Relaxed structures from a DFT study of interstitial H near the interface of HfO2 on In-terminated InP(001)

They can include metastable forms and reference structures, such as a clean host or a free molecule. Learned potentials proposed many of the starting structures, and made any amorphous part.

A periodic cell (H3Hf40In48O91P40, net moment 1 μB), relaxed in r2SCAN:
222
Lattice="11.8136 0 0 0 11.8136 0 -0.8021 0.7051 27.9106" pbc="T T T"
O 1.324 1.625 0.22
In 9.144 5.594 0.159
In 11.699 8.822 0.219
In 5.272 9.278 0.244
H 9.6 10.483 0.284
In 8.772 0.193 0.593
In 11.545 3.136 0.743
In 2.72 0.141 1.143
P 7.145 4.47 1.462
P 10.066 7.502 1.61
P 3.974 7.578 1.621
P 1.323 4.855 1.67
P 6.913 10.595 1.738
P 4.293 1.934 1.845
P 1.027 10.37 1.982
P 10.017 1.723 2.146
In 5.546 5.996 2.901
In 8.518 9.094 3.017
In 2.619 3.335 3.24
In 11.541 6.086 3.221
In 5.574 0.231 3.329
In 8.415 3.226 3.359
In 2.631 8.943 3.352
In 11.489 0.154 3.469
H 8.263 6.35 3.518
P 7.366 7.187 4.291
P 1.25 1.701 4.729
P 4.173 4.723 4.693
P 9.924 10.435 4.73
P 7.037 1.676 4.825
P 10.034 4.636 4.755
P 1.122 7.531 4.805
P 4.085 10.523 4.755
In 2.633 0.192 6.249
In 11.507 3.114 6.188
In 5.546 3.194 6.215
In 2.666 6.108 6.239
In 5.616 8.988 6.162
In 11.452 9.037 6.228
In 8.534 11.969 6.239
In 8.568 6.048 6.294
P 10.038 1.627 7.689
P 4.091 1.71 7.695
P 1.145 4.624 7.661
P 7.018 4.627 7.74
P 4.1 7.594 7.728
P 9.993 7.583 7.722
P 1.114 10.536 7.697
P 7.071 10.48 7.692
In 8.537 3.106 9.144
In 5.594 12.007 9.086
In 2.596 3.178 9.162
In 5.54 6.112 9.231
In 11.496 6.099 9.161
In 2.578 9.05 9.184
In 8.535 9.039 9.22
In 11.475 11.977 9.237
P 7.063 1.612 10.609
P 10.013 4.6 10.589
P 4.109 10.567 10.56
P 1.139 1.718 10.654
P 3.997 4.668 10.697
P 1.099 7.584 10.683
P 7.07 7.552 10.686
P 10.06 10.429 10.731
In 5.514 3.093 11.987
In 5.564 9.103 12.044
In 2.665 12.048 12.034
In -0.275 3.265 12.133
In 8.56 6.019 12.122
In 8.522 11.911 12.091
In 2.496 6.141 12.246
In 11.456 8.918 12.338
P 9.991 1.697 13.436
P 6.975 4.525 13.454
P 1.302 10.544 13.523
P 4.139 1.652 13.608
P 4.086 7.721 13.559
P 7.012 10.502 13.602
P 0.93 4.782 13.791
P 9.968 7.335 13.755
In 11.355 11.886 14.703
In 2.807 3.441 14.754
In 5.607 6.142 14.802
In 8.309 2.91 14.853
In 8.391 8.897 15.005
In 2.953 9.394 15.106
In 5.748 12.128 15.101
O 10.172 10.206 15.172
O 3.975 5.076 15.597
In 11.01 6.012 15.788
O 7.23 1.496 15.938
O 9.492 4.325 15.887
O 7.085 7.18 15.886
O 4.463 10.625 16.038
H 2.118 8.948 16.541
O -0.397 7.951 16.726
O 2.5 3.088 16.809
O -0.187 11.834 16.764
O 0.954 5.659 17.136
Hf 10.71 9.872 17.05
O 8.616 9.052 17.16
Hf 3.132 5.122 17.438
O 5.061 1.165 17.586
O 6.997 3.633 17.692
Hf 8.928 4.097 17.788
O 3 7.127 17.845
O 6.817 11.248 17.786
O 9.107 2.055 17.914
O 10.256 5.773 17.919
Hf 7.189 7.407 17.871
O -0.054 2.836 17.957
Hf 4.836 10.867 17.969
Hf 7.105 1.528 18.148
Hf 3.393 2.024 18.238
Hf 0.979 7.563 18.222
O 4.397 3.86 18.347
O 5.822 8.812 18.271
O 0.581 9.556 18.347
O 9.751 11.141 18.32
Hf 10.927 1.09 18.384
O 5.465 6.314 18.352
O 2.929 11.793 18.423
Hf 0.071 4.564 18.802
O 7.843 5.612 18.939
Hf 8.107 10.187 19.025
O 2.044 4.859 19.212
Hf 5.986 4.569 19.441
Hf 4.248 7.672 19.419
O 8.501 7.988 19.401
O 3.981 9.781 19.538
O 9.926 4.163 19.606
O 0.454 11.911 19.618
Hf 1.867 10.447 19.675
O 6.296 2.59 19.839
O -0.211 6.862 19.877
O 2.143 8.19 19.945
O 7.726 12.276 19.897
Hf 9.518 6.341 20.013
O 3.083 2.482 20.154
O 10.396 1.501 20.512
O 4.155 5.628 20.5
O 6.797 9.823 20.624
O 9.501 10.134 20.607
O 5.003 12.112 20.654
O 0.313 4.063 20.788
Hf 2.32 4.303 21.166
O 0.542 9.9 21.342
Hf 10.953 11.48 21.254
Hf 6.767 1.406 21.403
O 4.854 8.007 21.381
Hf 4.972 10.225 21.431
Hf 10.243 3.296 21.471
O 6.495 4.996 21.479
O 2.832 11.093 21.493
O 9.304 5.228 21.73
Hf 0.986 7.796 21.707
Hf 3.382 1.261 21.758
O 8.241 2.744 22.042
Hf 8.209 9.899 22.118
O 1.975 2.678 22.315
Hf 5.016 6.138 22.324
O 1.824 5.984 22.355
O 5.009 2.1 22.524
O 8.21 7.976 22.495
O 6.715 11.41 22.606
O 0.435 12.268 22.616
O 9.667 11.226 22.837
O -0.477 7.715 22.925
O 2.298 8.757 22.973
O 3.915 4.53 23.059
O -0.606 3.393 23.247
Hf 7.863 4.618 23.155
Hf 1.627 10.687 23.26
O 4.616 10.194 23.416
O 2.737 0.755 23.754
O 6.523 6.068 23.848
Hf 0.76 2.066 23.912
O 4.033 6.8 24.119
O 6.558 3.275 24.325
O 9.092 5.95 24.308
O 8.042 9.844 24.259
O -0.06 10.018 24.29
Hf 4.61 3 24.399
Hf 2.225 5.665 24.394
Hf 8.047 7.747 24.479
O 8.969 3.441 24.575
Hf 6.249 10.882 24.612
O 10.836 0.916 24.742
O 2.188 3.586 24.684
O 0.185 5.895 24.793
O 5.991 8.475 24.767
Hf 3.731 8.805 24.773
Hf 9.882 10.799 24.805
O 5.228 0.906 24.931
Hf -0.116 8.035 24.894
O 2.453 10.366 25.12
Hf 10.431 4.669 25.172
O 1.965 7.598 25.261
O 7.959 12.024 25.275
O 9.798 8.571 25.385
Hf 7.821 2.144 25.589
Hf 5.493 6.548 25.703
Hf 3.402 12.086 25.772
O 1.431 1.218 25.911
O -0.074 3.229 25.859
O 4.96 4.618 25.933
O 4.831 10.434 26.098
O 3.718 2.38 26.39
O 7.345 6.874 26.378
Hf -0.616 1.199 26.637
O 4.171 7.772 26.644
Hf 1.851 3.27 26.675
O 2.228 5.228 26.685
O 10.671 11.072 26.745
O 9.4 2.013 26.955
O 0.218 8.205 27.043
O 9.808 5.048 27.124
O 6.741 2.253 27.28
In 2.015 7.177 27.482
O 3.126 11.594 27.744
In 5.124 3.465 27.789

A periodic cell (H3Hf40In48O91P40, net moment 1 μB), relaxed in r2SCAN:
222
Lattice="11.8136 0 0 0 11.8136 0 -0.8021 0.7051 27.9106" pbc="T T T"
O 1.334 1.618 0.222
In 9.149 5.588 0.155
In 11.678 8.818 0.224
In 5.281 9.266 0.242
H 9.544 10.47 0.162
In 8.743 0.155 0.599
In 11.537 3.123 0.732
In 2.727 0.131 1.139
P 7.162 4.497 1.492
P 10.039 7.487 1.619
P 3.999 7.558 1.625
P 1.316 4.846 1.66
P 4.309 1.917 1.849
P 6.934 10.532 1.773
P 1.033 10.36 1.98
P 10.011 1.695 2.126
In 5.616 6.042 2.96
In 8.494 8.99 3.125
In 2.633 3.339 3.224
In 11.529 6.083 3.217
In 5.593 0.203 3.323
In 8.416 3.197 3.348
In 2.635 8.917 3.338
In 11.499 0.155 3.46
P 6.978 7.507 4.613
H 9.39 7.564 4.619
P 1.252 1.713 4.718
P 10.011 4.631 4.726
P 4.192 4.714 4.683
P 4.074 10.515 4.745
P 9.937 10.45 4.729
P 7.033 1.664 4.822
P 1.119 7.522 4.798
In 2.628 0.197 6.24
In 8.543 0.158 6.227
In 11.494 3.121 6.179
In 5.557 3.194 6.219
In 2.671 6.096 6.214
In 8.544 6.128 6.173
In 5.575 9.023 6.179
In 11.442 9.027 6.222
P 1.151 4.62 7.647
P 10.043 1.624 7.685
P 4.097 1.703 7.687
P 7.056 4.646 7.693
P 4.109 7.58 7.711
P 9.994 7.561 7.712
P 1.119 10.529 7.686
P 7.079 10.465 7.671
In 8.542 3.12 9.12
In 11.5 6.092 9.15
In 5.6 11.996 9.072
In 2.601 3.173 9.151
In 5.569 6.094 9.204
In 2.591 9.049 9.168
In 8.546 9.019 9.207
In 11.486 11.971 9.228
P 7.073 1.608 10.582
P 1.145 1.714 10.645
P 10.022 4.594 10.584
P 4.118 10.56 10.554
P 4.011 4.666 10.676
P 7.074 7.544 10.677
P 1.114 7.578 10.664
P 10.064 10.423 10.716
In 5.523 3.086 11.969
In 5.572 9.095 12.038
In 2.672 12.045 12.026
In -0.266 3.259 12.128
In 8.569 6.014 12.114
In 8.529 11.91 12.076
In 2.51 6.136 12.234
In -0.344 8.915 12.322
P 9.996 1.692 13.429
P 6.982 4.518 13.443
P 1.31 10.541 13.515
P 4.149 1.649 13.597
P 4.094 7.716 13.556
P 7.022 10.498 13.591
P 9.978 7.332 13.744
P 0.942 4.779 13.781
In 2.819 3.437 14.749
In 11.361 11.88 14.698
In 8.315 2.907 14.849
In 5.617 6.135 14.796
In 8.399 8.892 15
In 2.961 9.391 15.102
In 5.758 12.121 15.091
O 10.179 10.2 15.17
O 3.984 5.072 15.596
In 11.015 6.011 15.785
O 7.232 1.495 15.933
O 9.496 4.324 15.884
O 7.091 7.175 15.883
O 4.47 10.626 16.033
H 2.124 8.947 16.535
O -0.394 7.949 16.726
O 2.506 3.085 16.804
O -0.184 11.832 16.76
Hf 10.714 9.87 17.049
O 0.957 5.657 17.133
O 8.62 9.05 17.155
Hf 3.133 5.12 17.434
O 5.064 1.166 17.588
O 6.999 3.633 17.69
Hf 8.931 4.096 17.785
O 3.003 7.125 17.845
O 6.821 11.248 17.783
O 9.111 2.054 17.91
O 10.26 5.77 17.916
Hf 7.194 7.407 17.869
O -0.047 2.833 17.956
Hf 4.84 10.867 17.965
Hf 7.108 1.528 18.146
Hf 3.397 2.024 18.238
Hf 0.982 7.56 18.224
O 4.399 3.862 18.347
O 5.827 8.814 18.268
O 0.587 9.554 18.344
O 9.754 11.139 18.317
Hf 10.93 1.088 18.381
O 5.471 6.317 18.355
O 2.934 11.793 18.422
Hf 0.074 4.561 18.801
O 7.847 5.611 18.937
Hf 8.109 10.187 19.024
O 2.047 4.859 19.21
Hf 5.988 4.571 19.441
Hf 4.252 7.672 19.42
O 8.506 7.989 19.398
O 3.986 9.782 19.536
O 9.929 4.161 19.604
O 0.456 11.908 19.614
Hf 1.872 10.446 19.675
O 6.3 2.592 19.838
O -0.208 6.861 19.876
O 2.147 8.189 19.946
O 7.729 12.277 19.894
Hf 9.522 6.34 20.011
O 3.087 2.482 20.154
O 10.4 1.501 20.511
O 4.158 5.626 20.503
O 6.802 9.823 20.624
O 9.504 10.137 20.606
O 5.007 12.114 20.657
O 0.316 4.063 20.787
Hf 2.323 4.305 21.166
O 0.547 9.9 21.343
Hf 10.959 11.48 21.253
Hf 6.771 1.408 21.402
O 4.855 8.007 21.381
Hf 4.976 10.226 21.431
Hf 10.247 3.297 21.471
O 6.498 5 21.479
O 2.836 11.094 21.492
O 9.309 5.229 21.729
Hf 0.992 7.796 21.711
Hf 3.388 1.263 21.76
O 8.244 2.747 22.04
Hf 8.214 9.902 22.119
O 1.982 2.682 22.317
Hf 5.019 6.139 22.327
O 1.83 5.984 22.357
O 5.015 2.103 22.526
O 8.216 7.98 22.497
O 6.72 11.412 22.604
O 0.44 12.271 22.614
O 9.674 11.226 22.837
O -0.471 7.717 22.931
O 2.301 8.757 22.978
O 3.924 4.533 23.068
O -0.599 3.396 23.249
Hf 7.866 4.621 23.155
Hf 1.632 10.688 23.261
O 4.622 10.196 23.417
O 2.74 0.756 23.753
O 6.526 6.069 23.849
Hf 0.767 2.067 23.912
O 4.035 6.803 24.125
O 6.565 3.28 24.335
O 9.095 5.952 24.308
O 8.047 9.851 24.261
O -0.055 10.02 24.293
Hf 4.619 3.003 24.405
Hf 2.228 5.669 24.4
Hf 8.051 7.752 24.481
O 8.974 3.441 24.569
Hf 6.254 10.89 24.61
O 10.846 0.916 24.742
O 2.193 3.589 24.685
O 0.19 5.899 24.796
O 5.999 8.476 24.766
Hf 3.737 8.809 24.778
Hf 9.887 10.805 24.806
O 5.23 0.909 24.93
Hf -0.111 8.039 24.9
O 2.458 10.37 25.121
Hf 10.437 4.669 25.166
O 1.967 7.604 25.275
O 7.964 12.04 25.263
O 9.802 8.576 25.389
Hf 7.833 2.154 25.604
Hf 5.498 6.552 25.707
Hf 3.408 12.089 25.774
O 1.438 1.222 25.91
O -0.068 3.233 25.864
O 4.974 4.621 25.953
O 4.84 10.438 26.096
O 3.723 2.383 26.392
O 7.35 6.876 26.379
Hf -0.609 1.2 26.638
O 4.182 7.782 26.647
Hf 1.856 3.272 26.676
O 2.238 5.23 26.682
O 10.679 11.073 26.748
O 9.415 2.027 26.954
O 9.806 5.046 27.118
O 0.206 8.2 27.057
O 6.742 2.255 27.296
In 2.008 7.173 27.495
O 3.138 11.587 27.745
In 5.126 3.471 27.804

A periodic cell (H3Hf40In48O91P40, charge +1), relaxed in r2SCAN:
222
Lattice="11.8136 0 0 0 11.8136 0 -0.8021 0.7051 27.9106" pbc="T T T"
In 9.177 5.604 0.113
O 1.334 1.589 0.225
In 11.663 8.83 0.235
In 5.276 9.208 0.173
H 9.725 10.476 0.455
In 8.807 0.176 0.6
In 11.541 3.111 0.701
In 2.734 0.107 1.116
P 7.194 4.43 1.449
P 10.052 7.453 1.642
P 3.933 7.577 1.603
P 1.326 4.817 1.665
P 6.925 10.525 1.68
P 4.306 1.902 1.841
P 1.047 10.347 1.989
P 10.025 1.731 2.154
In 5.303 5.702 2.585
In 8.506 9.039 3.013
In 2.594 3.277 3.239
In 11.557 6.049 3.22
In 5.609 0.181 3.283
In 8.427 3.207 3.392
In 2.626 8.927 3.385
In 11.494 0.139 3.454
H 6.327 6.806 4.244
P 1.234 1.689 4.743
P 4.191 4.692 4.67
P 9.933 10.407 4.711
P 7.043 1.632 4.806
P 10.005 4.668 4.755
P 1.114 7.511 4.807
P 4.105 10.514 4.752
P 7.237 7.72 4.858
In 11.496 3.136 6.195
In 5.586 3.168 6.207
In 2.682 6.11 6.218
In 11.468 9.04 6.237
In 8.566 11.957 6.224
In 2.652 0.198 6.251
In 8.605 6.09 6.325
In 5.58 9.103 6.288
P 1.174 4.625 7.649
P 10.053 1.621 7.681
P 4.112 1.714 7.689
P 7.048 4.622 7.718
P 4.121 7.579 7.721
P 1.139 10.536 7.691
P 7.112 10.516 7.732
P 10.047 7.587 7.757
In 8.558 3.105 9.141
In 5.612 12.033 9.113
In 2.615 3.178 9.163
In 5.575 6.096 9.229
In 11.543 6.097 9.181
In 8.567 9.03 9.244
In 2.599 9.05 9.185
In 11.498 11.977 9.237
P 7.088 1.625 10.618
P 1.157 1.719 10.647
P 10.037 4.598 10.581
P 4.128 10.567 10.557
P 4.016 4.671 10.688
P 7.084 7.547 10.685
P 1.136 7.589 10.688
P 10.085 10.436 10.735
In 5.53 3.101 11.991
In 5.579 9.101 12.047
In 2.679 12.048 12.032
In -0.256 3.264 12.133
In 8.58 6.014 12.12
In 8.544 11.914 12.099
In 2.523 6.141 12.256
In -0.334 8.922 12.344
P 10.009 1.703 13.439
P 6.992 4.529 13.455
P 1.319 10.549 13.522
P 4.154 1.653 13.599
P 4.105 7.722 13.566
P 7.029 10.502 13.597
P 9.984 7.336 13.747
P 0.946 4.785 13.784
In 2.819 3.437 14.747
In 11.369 11.887 14.704
In 5.62 6.137 14.81
In 8.324 2.913 14.855
In 8.402 8.893 15.002
In 2.962 9.393 15.108
In 5.761 12.127 15.093
O 10.184 10.205 15.165
O 3.981 5.075 15.596
In 11.008 6.014 15.79
O 7.234 1.502 15.931
O 9.498 4.335 15.892
O 7.099 7.177 15.887
O 4.471 10.632 16.026
H 2.129 8.962 16.547
O -0.397 7.951 16.723
O 2.497 3.086 16.799
O -0.183 11.837 16.764
Hf 10.711 9.875 17.047
O 0.944 5.656 17.135
O 8.62 9.057 17.155
Hf 3.119 5.119 17.428
O 5.058 1.169 17.58
O 6.992 3.64 17.687
Hf 8.923 4.105 17.791
O 2.992 7.124 17.842
O 6.816 11.253 17.774
O 9.106 2.063 17.91
O 10.25 5.781 17.932
Hf 7.188 7.409 17.872
O -0.051 2.839 17.959
Hf 4.836 10.87 17.958
Hf 7.103 1.534 18.137
Hf 3.39 2.025 18.23
Hf 0.972 7.56 18.224
O 4.387 3.865 18.344
O 5.819 8.817 18.261
O 0.576 9.555 18.346
O 9.748 11.148 18.311
Hf 10.925 1.095 18.378
O 5.465 6.319 18.355
O 2.928 11.793 18.417
Hf 0.062 4.565 18.806
O 7.838 5.613 18.948
Hf 8.105 10.192 19.01
O 2.036 4.865 19.211
Hf 5.978 4.571 19.437
Hf 4.243 7.673 19.411
O 8.499 7.993 19.398
O 3.979 9.782 19.53
O 9.92 4.161 19.611
O 0.449 11.911 19.615
Hf 1.864 10.449 19.667
O 6.293 2.593 19.832
O -0.214 6.867 19.887
O 2.14 8.191 19.943
O 7.725 12.279 19.887
Hf 9.509 6.346 20.019
O 3.075 2.484 20.149
O 10.392 1.505 20.513
O 4.149 5.622 20.503
O 6.795 9.826 20.612
O 9.502 10.136 20.596
O 4.999 12.116 20.649
O 0.308 4.063 20.794
Hf 2.316 4.303 21.16
Hf 10.949 11.482 21.245
O 0.539 9.899 21.344
Hf 6.767 1.405 21.39
O 4.85 8.005 21.376
Hf 4.968 10.225 21.415
Hf 10.24 3.299 21.472
O 6.485 4.995 21.483
O 2.826 11.095 21.485
Hf 3.379 1.261 21.747
O 9.297 5.222 21.736
Hf 0.975 7.794 21.697
O 8.235 2.742 22.044
Hf 8.208 9.894 22.1
O 1.972 2.679 22.316
Hf 5.008 6.139 22.32
O 1.82 5.986 22.354
O 5.004 2.103 22.518
O 8.212 7.967 22.476
O 6.718 11.413 22.596
O 0.431 12.271 22.612
O 9.661 11.225 22.829
O -0.486 7.71 22.922
O 2.294 8.752 22.972
O 3.908 4.533 23.068
Hf 7.849 4.608 23.151
Hf 1.621 10.683 23.247
O -0.612 3.409 23.27
O 4.608 10.199 23.399
O 2.738 0.757 23.748
Hf 0.761 2.059 23.905
O 6.514 6.065 23.852
O 4.023 6.798 24.129
O 8.037 9.839 24.238
O 6.546 3.274 24.336
O 9.079 5.94 24.309
O -0.067 10.015 24.284
Hf 4.603 2.995 24.383
Hf 2.216 5.665 24.383
Hf 8.037 7.742 24.456
O 8.954 3.421 24.58
Hf 6.25 10.88 24.588
O 10.829 0.917 24.738
O 2.168 3.59 24.687
O 5.984 8.474 24.745
Hf 3.726 8.811 24.748
O 0.184 5.896 24.79
Hf 9.873 10.793 24.792
O 5.235 0.908 24.926
Hf -0.133 8.036 24.885
Hf 10.435 4.651 25.13
O 2.445 10.366 25.109
O 1.954 7.603 25.272
O 7.957 12.005 25.294
O 9.783 8.567 25.374
Hf 7.806 2.129 25.591
Hf 5.484 6.552 25.7
Hf 3.403 12.081 25.754
O 1.425 1.217 25.898
O -0.093 3.233 25.898
O 4.962 4.623 25.959
O 4.827 10.432 26.06
O 3.709 2.372 26.382
O 7.332 6.893 26.377
Hf -0.617 1.181 26.629
Hf 1.84 3.268 26.673
O 2.227 5.225 26.698
O 4.179 7.807 26.655
O 10.667 11.057 26.736
O 9.389 1.98 26.971
O 9.802 5.034 27.106
O 0.165 8.192 27.056
O 6.746 2.235 27.299
In 1.969 7.178 27.456
O 3.134 11.554 27.726
In 5.113 3.426 27.769

A periodic cell (H3Hf40In48O91P40, charge +1), relaxed in r2SCAN:
222
Lattice="11.8136 0 0 0 11.8136 0 -0.8021 0.7051 27.9106" pbc="T T T"
In 9.161 5.559 0.106
O 1.306 1.608 0.237
In 5.276 9.249 0.185
In 0.005 8.795 0.252
In 8.746 0.51 0.65
In 11.653 3.232 0.755
In 2.756 0.15 1.122
H 10.01 10.657 1.251
P 7.18 4.532 1.482
P 6.991 10.654 1.54
P 10.157 7.411 1.577
P 4.051 7.577 1.629
P 1.425 4.917 1.699
P 4.327 1.945 1.829
P 1.105 10.375 2.005
P 10.137 1.861 2.208
In 9.097 9.559 2.455
In 5.675 6.078 2.944
In 5.684 0.243 3.25
In 2.71 3.373 3.251
In 11.619 6.098 3.261
In 8.455 3.312 3.38
In 2.726 8.955 3.351
In 11.586 0.203 3.49
H 7.848 8.315 4.15
P 1.32 1.766 4.738
P 4.267 4.755 4.691
P 9.994 10.461 4.7
P 4.185 10.558 4.717
P 7.089 1.698 4.785
P 10.051 4.719 4.772
P 6.945 7.418 4.78
P 1.202 7.56 4.805
In 2.703 0.221 6.228
In 8.572 0.171 6.196
In 5.599 3.195 6.217
In 11.527 3.154 6.194
In 2.721 6.107 6.233
In 11.513 9.05 6.215
In 5.588 9.061 6.245
In 8.57 6.101 6.301
P 10.072 1.628 7.664
P 4.143 1.721 7.693
P 1.188 4.643 7.655
P 7.072 4.62 7.739
P 4.129 7.598 7.739
P 10.043 7.607 7.708
P 7.128 10.497 7.677
P 1.172 10.558 7.666
In 8.58 3.1 9.143
In 5.636 12.011 9.088
In 2.631 3.183 9.157
In 5.59 6.105 9.228
In 11.53 6.113 9.156
In 8.583 9.042 9.219
In 2.604 9.065 9.185
In 11.519 11.985 9.217
P 7.102 1.61 10.604
P 1.168 1.725 10.639
P 10.048 4.605 10.577
P 4.142 10.573 10.553
P 4.03 4.675 10.684
P 1.131 7.595 10.674
P 7.106 7.559 10.674
P 10.101 10.442 10.718
In 5.542 3.092 11.975
In 5.588 9.098 12.038
In 2.686 12.051 12.026
In -0.246 3.267 12.127
In 8.584 6.013 12.114
In 8.558 11.91 12.091
In 2.523 6.143 12.239
In -0.331 8.923 12.335
P 10.017 1.701 13.436
P 6.994 4.524 13.447
P 1.32 10.552 13.515
P 4.162 1.653 13.592
P 4.107 7.72 13.554
P 7.037 10.498 13.589
P 9.985 7.334 13.743
P 0.952 4.788 13.778
In 2.824 3.437 14.738
In 11.37 11.881 14.708
In 8.321 2.903 14.848
In 5.612 6.128 14.801
In 8.397 8.884 14.998
In 2.958 9.388 15.097
In 5.76 12.114 15.083
O 10.181 10.199 15.166
O 3.975 5.075 15.601
In 10.996 6.007 15.788
O 7.222 1.499 15.931
O 9.491 4.326 15.893
O 7.09 7.167 15.884
O 4.46 10.632 16.023
H 2.121 8.947 16.532
O -0.415 7.941 16.729
O 2.484 3.079 16.789
O -0.196 11.83 16.771
Hf 10.696 9.867 17.048
O 0.923 5.643 17.138
O 8.604 9.051 17.153
Hf 3.096 5.108 17.426
O 5.039 1.165 17.591
O 6.971 3.632 17.686
Hf 8.902 4.099 17.788
O 2.969 7.113 17.844
O 6.797 11.247 17.772
O 9.092 2.058 17.912
O 10.234 5.772 17.939
Hf 7.171 7.404 17.868
O -0.047 2.818 17.977
Hf 4.816 10.866 17.957
Hf 7.086 1.527 18.135
Hf 3.364 2.017 18.229
Hf 0.951 7.55 18.23
O 4.364 3.856 18.346
O 5.802 8.812 18.258
O 0.563 9.546 18.347
O 9.728 11.14 18.308
Hf 10.908 1.082 18.386
O 5.448 6.314 18.351
O 2.906 11.785 18.421
Hf 0.042 4.551 18.81
O 7.819 5.607 18.945
Hf 8.085 10.186 19.009
O 2.014 4.852 19.216
Hf 5.958 4.561 19.43
Hf 4.226 7.666 19.406
O 8.482 7.986 19.396
O 3.962 9.775 19.531
O 9.899 4.142 19.606
O 0.429 11.898 19.628
Hf 1.846 10.438 19.672
O 6.277 2.584 19.834
O -0.234 6.864 19.895
O 2.122 8.185 19.946
O 7.703 12.269 19.886
Hf 9.488 6.337 20.018
O 3.052 2.475 20.151
O 10.37 1.487 20.521
O 4.128 5.619 20.494
O 6.782 9.814 20.617
O 9.485 10.136 20.595
O 4.978 12.101 20.651
O 0.278 4.058 20.805
Hf 2.288 4.286 21.166
Hf 10.93 11.467 21.26
Hf 6.738 1.387 21.387
O 4.84 7.996 21.37
O 0.516 9.886 21.354
Hf 4.954 10.213 21.416
Hf 10.215 3.283 21.468
O 6.463 4.975 21.476
O 2.8 11.083 21.495
Hf 3.342 1.246 21.745
O 9.269 5.201 21.727
Hf 0.954 7.784 21.697
O 8.213 2.719 22.057
Hf 8.202 9.876 22.103
O 1.928 2.657 22.317
Hf 4.989 6.13 22.304
O 1.794 5.976 22.354
O 4.967 2.078 22.517
O 8.223 7.946 22.466
O 6.71 11.393 22.604
O 0.41 12.25 22.638
O -0.496 7.698 22.935
O 9.658 11.19 22.852
O 3.863 4.521 23.049
O 2.278 8.749 22.97
Hf 7.821 4.585 23.145
O -0.669 3.371 23.287
Hf 1.6 10.668 23.267
O 4.588 10.196 23.399
O 2.734 0.765 23.768
O 6.509 6.071 23.829
Hf 0.723 2.033 23.929
O 4.02 6.793 24.095
O 8.039 9.799 24.241
O 6.479 3.294 24.282
O 9.068 5.897 24.294
O -0.075 9.992 24.329
Hf 4.538 2.986 24.365
Hf 2.206 5.647 24.374
Hf 8.047 7.707 24.447
O 8.884 3.383 24.637
Hf 6.249 10.835 24.594
O 2.125 3.567 24.679
O 5.979 8.477 24.746
Hf 3.705 8.798 24.735
O 10.813 0.863 24.785
O 0.165 5.855 24.796
Hf 9.857 10.751 24.826
Hf -0.128 7.995 24.897
O 5.28 0.921 24.964
Hf 10.409 4.607 25.127
O 2.437 10.357 25.118
O 1.959 7.56 25.239
O 7.918 11.954 25.306
O 9.786 8.516 25.388
Hf 7.66 2.092 25.534
Hf 5.479 6.556 25.671
Hf 3.405 12.079 25.76
O 1.397 1.179 25.93
O -0.139 3.174 25.894
O 4.89 4.646 25.905
O 4.811 10.421 26.06
O 3.684 2.373 26.365
O 7.331 6.859 26.358
O 4.154 7.777 26.627
Hf -0.678 1.159 26.675
Hf 1.813 3.237 26.667
O 2.206 5.188 26.714
O 10.535 11.038 26.824
O 9.266 1.848 26.975
O 0.279 8.191 27.038
O 9.833 5.018 27.115
O 6.701 2.436 27.26
In 2.066 7.155 27.473
O 3.144 11.586 27.731
In 5.04 3.567 27.769
